First-principles data

GeSiCSn in Pmn2_1, no. 31 (-3% uniaxial strain along [100]) was studied in DFT-PBEsol, where its V/N equals 16.5 Å³/atom.
Within AM05, Ti2HgN2 in P4mm (at 15 GPa) is found to have a V/N of 14.0 Å³/atom.